Calculated properties

When Al7Ag5La (Imm2, #44) is calculated with r²SCAN, the shear modulus is 55.3 GPa, the Young's modulus is 140 GPa, the Poisson ratio is 0.26, the density is 6.17 g/cm³, the hydrostatic bulk modulus is 97.9 GPa and the universal anisotropy index is 0.03.

We ran r²SCAN on Mg2Pd2Al (C2/c) and found that its interband ε2 (0.5 eV) is 91, its interband ε2 (0.75 eV) is 71, its interband ε2 (1 eV) is 48, its interband ε2 (1.25 eV) is 28, its interband ε2 (1.5 eV) is 20 and its interband ε2 (2 eV) is 16.

When Cu5Mg8Y5 (Pmma, #51) is calculated with r²SCAN (remark: metallic, and in good metals electrons carry most of the heat), the bulk over shear modulus is 2.30, the longitudinal sound speed is 4.73 km/s, the transverse sound speed is 2.48 km/s, the mean sound speed is 2.77 km/s, the Debye temperature is 296 K and the minimum lattice thermal conductivity is 0.70 W/(m K).

We ran r2SCAN+rVV10 on C12H10Br4Hg2N4 (P-1, #2) and found that its shear modulus is 5.3 GPa, its Young's modulus is 14.1 GPa, its Poisson ratio is 0.32, its density is 3.56 g/cm³, its hydrostatic bulk modulus is 11.0 GPa and its universal anisotropy index is 5.3.

When C18H20N4 (P-1, #2) is calculated with r2SCAN+rVV10, the mean Bader charge (C) is 0.24 e, the mean Bader charge (H) is 0.04 e and the mean Bader charge (N) is -1.26 e.

When NpKCl5 (C2/c, #15) is calculated with r2SCAN+rVV10, the electron density of states mass is 17 m_e, the effective density of conduction states at 300 K is 1.8e+21 per cm³, the distance to the next conduction band of its spin is 0.06 eV, the hole mass is 11 m_e, the hole density of states mass is 12 m_e and the effective density of valence states at 300 K is 1.1e+21 per cm³.

When KCO2N6 (P-1, #2) is calculated with r²SCAN, the electron density of states mass is 3.7 m_e, the effective density of conduction states at 300 K is 1.8e+20 per cm³, the distance to the next conduction band is 0.73 eV, the hole mass is 3.4 m_e, the hole density of states mass is 5.6 m_e and the effective density of valence states at 300 K is 3.3e+20 per cm³.

When CsMnAcBr6 (P-31c) is calculated with r2SCAN+U+rVV10, the other spins edge below the valence band top is 0.61 eV and the other spins edge above the conduction band bottom is 0.25 eV.

We ran r²SCAN on TiBaSeS2 (C2221, #20) and found that its interband onset is 0.50 eV, its sunlight absorbed by an opaque piece is 69 %, its daylight through a 10 nm film is 48 %, its width of hyperbolic range is 0.00 eV and its mean interband ε2 from 800 to 2500 nm is 5.0.

When Tl2Se2O5 (P1, #1) is calculated with HSE, the calculated band gap is 4.3 eV.

We ran r²SCAN on Fe2Ta2Y (I4/mmm, #139) and found that its states at the Fermi level is 0.46 per eV per atom.

When C11H15N5O3S (P21, #4) is calculated with r2SCAN+rVV10 shifted to the HSE06 gap, the onset of direct absorption at 1 per μm is 4.17 eV, the calculated onset above band gap is 0.03 eV, the onset of direct absorption at 10 per μm is 4.19 eV, the direct absorption at 589 nm is 0.00 per μm and the efficiency of an ideal solar cell 0.5 μm thick by direct absorption is 0.0 %.

When Rb3BrClF (P21/m) is calculated with r2SCAN+rVV10, the calculated band gap is 5.2 eV.

When Np3URb4S8 (R-3m, #166) is calculated with r2SCAN+rVV10, the states at the Fermi level is 0.049 per eV per atom.

When SnYGe (Cmcm, #63) is calculated with r²SCAN, the unscreened plasma energy of free electrons is 5.25 eV, the least unscreened plasma energy over polarisations is 3.23 eV, the lowest plasmon is 14.71 eV, the plasmonic quality −ε1/ε2 at 633 nm is 0.11, the sunlight absorbed by an opaque piece is 41 % and the daylight through a 10 nm film is 28 %.

When Ga2In5Sc4 (P2/m, #10) is calculated with r²SCAN, the electrons per atom (filled shells, Ga 4s) is 1.1, the band centre from the Fermi level (filled shells, Ga 4s) is -6.76 eV, the electrons per atom (filled shells, Ga 4p) is 2.4 and the band centre from the Fermi level (filled shells, Ga 4p) is -3.03 eV.